With r²SCAN with half a core hole, we obtain for an O atom (neighbours Zn at 2.04 Å (which has 4 O), In at 2.08 Å (5 O), In at 2.14 Å (5 O), In at 2.16 Å (6 O)) in low-density a-InGaZnO4 model with ρ = 5.24 g·cm⁻³ (sample 4, generated by quenching, no defect introduced, smeared by 1 eV, energy axis anchored to the peak position measured for ZnO) (remark: such values missed their lab check; a learned potential made the glass) an onset energy of the oxygen K-edge NEXAFS spectrum at the 0.25 Mb level of 531.54 eV, an O K-edge XAS centroid (528–548 eV) of 538.75 eV, an O K-edge XAS peak position (1st of 2 peaks) of 533.6 eV and an energy position of oxygen K-edge XANES peak 2 of 2 of 539.6 eV.